Simulation summary

Formula	Symmetry	System	Method	Remark	Result
ScSbSe3	P2_1/m	uniaxial [100] strain of -1%	rVV10	-	E_strain 0.571 meV per atom; uniaxial tensile stress (negative in compression) -0.676 GPa
Rh2O3(II)-type In2O3	-	+1.5% [010] uniaxial strain, lateral dimensions fixed	r2SCAN+D4	-	E_strain 2.564 meV per atom; uniaxial tensile stress (negative in compression) 4.431 GPa
WTa4	R-3m	uniaxial [11-20] strain of -3%	SOGGA	doubtful	E_strain 10.30 meV per atom
WZnO4	P2/c	uniaxial [010] strain of -2%	MACE-MPA-0+D3(BJ) (machine-learned potential)	-	E_strain 2.125 meV per atom; uniaxial tensile stress (negative in compression) -3.066 GPa